{"compound": "a-InGaZnO₄ (low density, 5.24 g/cc)", "system": "O atom (neighbours Zn at 1.82 Å (which has 3 O), Ga at 1.88 Å (4 O), Zn at 1.90 Å (4 O); 2.99 Å from the defect) at an O vacancy (charge 0; the missing O was bonded to 2 Ga and 1 Zn; nearest metals Ga at 1.6 Å, Ga at 1.7 Å, Zn at 2.6 Å, Ga at 3.3 Å and Zn at 3.5 Å), 1 eV line broadening, absolute energy scale set by the measured peak of ZnO", "method": "r2SCAN with a full core hole", "remark": "such values missed their lab check; a learned potential made the glass", "oxygen K-edge XAS onset (0.25 Mb cross-section threshold) [eV]": 531.47, "center of mass of the O K-edge XAS spectrum between 528 and 548 eV [eV]": 538.81, "energy position of peak 1 of 3 in the O K-edge X-ray absorption near-edge structure [eV]": 535.3, "energy position of oxygen K-edge XANES peak 2 of 3 [eV]": 537.1, "E_peak (O K-edge absorption, peak 3 of 3) [eV]": 543.8}